Na4SrSe2F2 in P4/mmm, No. 123 by PBE+D3(BJ) → electron effective mass 0.42 m₀
PbMgFeH6 in F-43m by DFT (PBE) → electron effective mass 0.83 m₀
Li4SrSe2I2 in P4/mmm by DFT (PBEsol) → electron effective mass 0.55 m₀
Ba4HfZrTi2O12 in Amm2, No. 38, biaxially strained by -1% in the (100) plane by r2SCAN meta-GGA (remark: doubtful: the result may have an error that comes from the set-up or the analysis) → electron effective mass 1.19 m₀
niobium(V) oxide in Cmmm, No. 65, under uniaxial strain of +2% in the [001] direction, other dimensions fixed by DFT (PBE) (remark: doubtful) → electron effective mass 0.38 m₀; vs experimental value: Nb2O5 (α): electron mass 4 m_e (oxygen-deficient, n-type, Seebeck effect)
InGaPAs in P-4m2, No. 115, biaxially strained by +1.5% in the (001) plane by DFT (PBEsol) → electron effective mass 0.03 m₀
ScIn2AlO6 in R3, +2% uniaxial strain along [0001] by DFT (PBEsol) → electron effective mass 0.32 m₀
ZnCdSn4O6 in Cm, No. 8, biaxially strained by -0.75% in the (010) plane by DFT (PBE) → electron effective mass 0.77 m₀
Hf3Se5S, nanosheet, under an in-plane biaxial strain of +1.6% by DFT (PBE) → electron effective mass 0.39 m₀
Bi2FeAlO6 in R3, No. 146 by LAK (remark: not the ground state) → electron effective mass 2.46 m₀
ordered Na2S0.5Se0.5 in Amm2, No. 38 by r²SCAN+D3(BJ) → electron effective mass 0.24 m₀
ordered Ga0.75Al0.25N in Pm, No. 6, uniaxial strain ∥ [010]: +2.4% by DFT (PBEsol) → electron effective mass 0.20 m₀
YScInN3 in P3m1 by DFT-LDA → electron effective mass 0.47 m₀
lanthanum niobate in Cmmm, No. 65, at 1.5 GPa by DFT (PBE) → electron effective mass 0.79 m₀
ordered Ge0.5Si0.5O2 in F-43m, No. 216 by DFT (PBE) → electron effective mass 0.48 m₀
ordered Sn0.5Si0.5Se2 in C2, No. 5, biaxially strained by -1.5% in the (010) plane by DFT (PBE) → electron effective mass 0.46 m₀
Pb2SnTiO6 in R3m by LAK → electron effective mass 1.19 m₀
MgZn4S3Se2 in R3m, No. 160 by vdW-DF-cx → electron effective mass 0.15 m₀
Zn2SeTe in P3m1 by DFT (PBE) → electron effective mass 0.08 m₀
Y4AsO4Cl in P2/m, No. 10 by r2SCAN meta-GGA → electron effective mass 0.70 m₀
K6ZnS4 in P6_3mc, No. 186, uniaxial strain ∥ [11-20]: -0.75% by r2SCAN meta-GGA → electron effective mass 0.41 m₀
SZO in Pnma, No. 62, uniaxial strain ∥ [010]: -2% by r2SCAN meta-GGA → electron effective mass 0.68 m₀
CuBiSCl2 in Cmcm, No. 63 by PBE+D3(BJ) → electron effective mass 0.43 m₀
GeSi2O6 in C222, No. 21, biaxially strained by +1.2% in the (100) plane by DFT (PBEsol) → electron effective mass 0.53 m₀